crystal & case & method & remark & result \\
\hline
Si(100) (2×1) surface with two H per dimer, one on each dimer atom & reaction Si-H* + InMe3 → Si-InMe2* + CH4 (ligand exchange on a hydrogen-ended surface), surface supercell of 1.18 nm² & transition-state theory on r2SCAN+rVV10 & not checked against measurements & log10 of the rate in s⁻¹ per unoccupied site for gas-phase reactant at 1 Torr crossing the barrier at 100 °C -7.9; log10 of the rate in s⁻¹ per unoccupied site for gas-phase reactant at 1 Torr crossing the barrier at 200 °C -6.2; log10 of the rate in s⁻¹ per unoccupied site for gas-phase reactant at 1 Torr crossing the barrier at 300 °C -5.1; log10 of the rate in s⁻¹ per unoccupied site for gas-phase reactant at 1 Torr crossing the barrier at 400 °C -4.3; log10 of the rate constant in s⁻¹ from the adsorbed state at 100 °C -1.3; log10 of the rate constant in s⁻¹ from the adsorbed state at 200 °C 1.6 \\
α-cristobalite SiO2(101) with 4.9 single silanols per nm² & etch step (*O)3Si(CH3) + HF(g) → (*O)2SiF(CH3) + *OH (HF breaking the Si-O back bond), 1.63 nm² cell & transition-state theory on HSE06-D3(BJ)//r2SCAN+rVV10 with a ωB97M-V cluster correction & r2SCAN+rVV10 missed its lab check on barriers & log10 of the forward rate per vacant site (s⁻¹) from the gas at a reactant partial pressure of 1 Torr and 25 °C -15.4; log10 of the forward rate per vacant site (s⁻¹) from the gas at a reactant partial pressure of 1 Torr and 250 °C -7.8; log10 of the forward rate per vacant site (s⁻¹) from the gas at a reactant partial pressure of 1 Torr and 600 °C -3.7; log10 of the rate constant in s⁻¹ for reaction from the adsorbed state at 25 °C -14.4; log10 of the rate constant in s⁻¹ for reaction from the adsorbed state at 250 °C -3.0; log10 of the rate constant in s⁻¹ for reaction from the adsorbed state at 600 °C 3.1 \\
(100)-oriented Si$_{0.5}$Ge$_{0.5}$ with a 2×1 surface whose dimer atoms each carry one H & etch step (*Ge)2(*GeH)SiF + HF(g) → (*Ge)(*GeH)SiF2 + *GeH (HF breaking the Si-Ge back bond), attack on the 2.39 Å bond of the Si with pre-reaction bonds to F (1.61 Å) and Ge (2.38, 2.39, 2.45 Å), in a cell of 1.22 nm² & transition-state theory on HSE06-D3(BJ)//r2SCAN+rVV10 with a ωB97M-V cluster correction & r2SCAN+rVV10 missed its lab check on barriers; one random arrangement of the alloy & log10 of the forward rate per vacant site (s⁻¹) from the gas at a reactant partial pressure of 1 Torr and 25 °C -18.5; log10 of the forward rate per vacant site (s⁻¹) from the gas at a reactant partial pressure of 1 Torr and 250 °C -9.2; log10 of the forward rate per vacant site (s⁻¹) from the gas at a reactant partial pressure of 1 Torr and 600 °C -4.2; log10 of the rate constant in s⁻¹ for reaction from the adsorbed state at 25 °C -14.2; log10 of the rate constant in s⁻¹ for reaction from the adsorbed state at 250 °C -2.9; log10 of the rate constant in s⁻¹ for reaction from the adsorbed state at 600 °C 3.1 \\
a-Si$_3$N$_4$ surface at coverages of 4.3 nm⁻² for NH$_2$ and 4.3 nm⁻² for NH & etch step (*N)Si(OH)3 + H2O(g) → *NH + Si(OH)4(g) (H2O breaking the last Si-N back bond; once the site has reacted with 2 H2O), at the Si atom initially coordinated to three O at 1.62, 1.64 and 1.64 Å and one N at 1.75 Å, breaking the 1.75 Å bond, 1.16 nm² supercell & transition-state theory on HSE06-D3(BJ)//r2SCAN+rVV10 & r2SCAN+rVV10 missed its lab check on barriers; its edge-sharing tetrahedra may be unusually reactive; one patch of a glass that a learned potential made; one site of one small amorphous model; the surface is metastable, as it has a lower form & log10 of the forward rate per vacant site (s⁻¹) from the gas at a reactant partial pressure of 1 Torr and 25 °C -18.0; log10 of the forward rate per vacant site (s⁻¹) from the gas at a reactant partial pressure of 1 Torr and 250 °C -9.4; log10 of the forward rate per vacant site (s⁻¹) from the gas at a reactant partial pressure of 1 Torr and 600 °C -4.7; log10 of the rate constant in s⁻¹ for reaction from the adsorbed state at 25 °C -14.9; log10 of the rate constant in s⁻¹ for reaction from the adsorbed state at 250 °C -3.4; log10 of the rate constant in s⁻¹ for reaction from the adsorbed state at 600 °C 2.7 \\